Within PBEsol, O diffusion along the Σ9 (114)[1$\bar{1}$0] STGB in fcc Au (remark: the same calculation in r2SCAN missed its lab check) is found to have a migration barrier of the interstitial O (along [1-10]) of 0.24 eV and a migration barrier of the interstitial O (along [22-1]) of 0.78 eV.

lateral O transport along the coincidence interface of the (111) face of Rh with the Si-terminated (111) face of 3C-SiC (matched at 4:3 surface cells, rotated by 30°, SiC strained by 0.7% and 0.7%) was studied in RPBE (remark: the same calculation in r2SCAN missed its lab check; an idealized interface), where its migration barrier of the interstitial O (along [-101]) equals 1.62 eV and its migration barrier of the interstitial O (along [1-21]) equals 1.62 eV.

Within r2SCAN, grain boundary diffusion of O along the Σ3(111)[1$\bar{1}$0] symmetric tilt boundary of fcc Ir (remark: this method missed its lab check) is found to have a migration barrier of the interstitial O (along [1-10]) of 2.41 eV and a migration barrier of the interstitial O (along [11-2]) of 2.41 eV.